Calculated properties

## orthorhombic Na₃VOS₃ (010) surface in Cmc2₁, No. 36, outermost layer Na₃S₃, subsurface VO
r²SCAN results
direction-averaged surface stress (tensile positive): 0.3 N/m

## cubic In₄As₃P (100) surface in P-43m, No. 215, outermost layer a half-occupied layer of As, subsurface 2 In, from the bulk band edges
r2SCAN+rVV10 results
E_vac − E_VBM: 5.2 eV

## MgCd7O8 in P3m1, N on O's site, site 1b at 1/3 2/3 0.89, in the growth that favours it most
r2SCAN with HSE06 band edges results
formation energy (E_F = E_g/2): 3.19 eV

## monoclinic Nb₂PtSe₇ in C2/m, No. 12
r2SCAN+rVV10 results
atomic volume: 22 Å³ per atom

## orthorhombic RbGd₂CuSe₄ (001) surface in Cmcm, No. 63, outermost layer a half-occupied layer of RbCuSe, subsurface Se, from the bulk band edges
HSE06 results
electron affinity χ: 3.3 eV

## rutile germanium dioxide, fluorine–gallium complex (F_O–Ga_Ge)
r²SCAN results
lowest energy found at a separation of 3.35 Å relative to the nearest-neighbor pair (charge state 0): 0.40 eV
lowest energy found at a separation of 3.45 Å relative to the nearest-neighbor pair (charge state 0): 0.36 eV
lowest energy found at a separation of 3.93 Å relative to the nearest-neighbor pair (charge state 0): 0.45 eV
lowest energy found at a separation of 4.33 Å relative to the nearest-neighbor pair (charge state 0): 0.37 eV
lowest energy found at a separation of 4.41 Å relative to the nearest-neighbor pair (charge state 0): 0.41 eV

## orthorhombic HoNiSi₂ (100) surface in Cmcm, No. 63, outermost layer HoNiSi₂, subsurface HoNiSi₂
r²SCAN results
work function: 4.2 eV

## RbEr2Cu3S5 in Cmcm, (130) surface, ending in Cu over Rb
r²SCAN results
γ_surf: 0.5 J/m2

## Ba6SrZr(BO3)6 in R-3, N on O's site, site 18f at 0.04 0.15 0.38
HSE06 results
ε(+/0) − E_v: 0.86 eV
E_c − ε(+/0): 5.01 eV
ε(0/-) − E_v: 2.12 eV
E_c − ε(0/-): 3.76 eV

## trigonal discandium carbide (01-13) surface in P-3m1, No. 164, outermost layer a half-occupied layer of Sc, subsurface a half-occupied layer of C, a half-occupied layer of Sc and Sc
r²SCAN results
surface relaxation Δz of the outer Sc atoms (relative to the slab center, outward positive): -0.14 Å

## CaIn2S4 in Cccm, Li on Ca's site, in the growth that favours it most
r2SCAN with HSE06 band edges results
remark: further charges may be stable
formation energy (E_F = E_g/2): 0.79 eV

## wurtzstannite Cu₂HgGeS₄ (120) surface, outermost layer Ge, subsurface CuS
r²SCAN results
γ_surf: 0.4 J/m2

## BeSiP2 in I-42d, (101) surface, ending in half a plane of P over Be, from the bulk band edges
HSE06 results
E_vac − E_VBM: 5.5 eV

## 4H-silicon carbide in P6₃mc, No. 186, aluminum–beryllium complex (Al_Si–Be_Si)
r²SCAN results
ε(0/-) − E_v: 0.12 eV
ε(-/2-) − E_v: 0.65 eV
ε(2-/3-) − E_v: 1.37 eV

## A15 Cr₃Ge, neutral germanium-site vacancy, Ge-rich conditions
r²SCAN results
remark: ends as Cr on Ge's site beside a vacancy of Cr
ΔE_f: 2.1 eV

## LaCuSn in P63/mmc, neutral La vacancy, La-rich
r²SCAN results
ΔE_f: 4.1 eV

## hexagonal NdPtSn (11-21) surface in P-62m, No. 189, outermost layer PtSn, subsurface Nd and, on the other side, outermost layer 2 Pt, subsurface 2 Nd
r²SCAN results
mean E_surf: 1.05 J/m2
half the trace of the mean surface stress tensor (tensile positive): 1.6 N/m

## skutterudite LaRu₄As₁₂ (110) surface, outermost layer 2 As, subsurface Ru₂As₂ and, on the other side, outermost layer As, subsurface 2 As
r²SCAN results
mean E_surf: 1.28 J/m2
half the trace of the mean surface stress tensor (tensile positive): 0.1 N/m

## tetragonal In₂GaAs₃ in I-4m2, No. 119, neutral gallium-site vacancy, Ga-rich conditions
r2SCAN+rVV10 results
remark: ends as As on Ga's site beside a vacancy of As
formation energy before relaxation: 3.85 eV

## monoclinic gallium oxide, fluorine–oxygen complex (F_O–Oᵢ)
r²SCAN results
remark: the host may rearrange around F_O–O_i(+1)
binding energy of the complex (positive = bound) for (F_O–Oᵢ)• from F_O• + Oᵢ×: 0.20 eV

## cubic Al₄Sb₃As in P-43m, No. 215, substitutional oxygen impurity at the arsenic site
r2SCAN+rVV10 with HSE06 band edges results
remark: further charges may be stable
ε(+/-) − E_v: 0.74 eV
E_c − ε(+/-): 0.68 eV

## monoclinic hafnium(IV) nitride in C2/m, No. 12, substitutional tantalum impurity at the hafnium site, crystallographic site 4i, (x, y, z) = (0.23, 0, 0.73)
HSE06 results
remark: further charges may be stable
ε(+/0) − E_v: 1.89 eV
E_c − ε(+/0): 0.00 eV

## chalcopyrite zinc germanium nitride (101) surface, outermost layer a half-occupied layer of N, subsurface Zn
r²SCAN results
work function: 5.7 eV

## hexagonal SrCuAs in P6₃/mmc, No. 194, strontium-site vacancy
r2SCAN with HSE06 band edges results
ε(0/-) − E_v: 0.01 eV
E_c − ε(0/-): 0.53 eV
ε(-/2-) − E_v: 0.04 eV
E_c − ε(-/2-): 0.50 eV